an extra N atom in amorphous Ta36Si14N50, mean over cells, at the highest saddle of the easiest endless path
functional: r2SCAN
remark: a learned potential made the glass
distance from N to the nearest host atom: 1.86 Å
coordination number of N: 4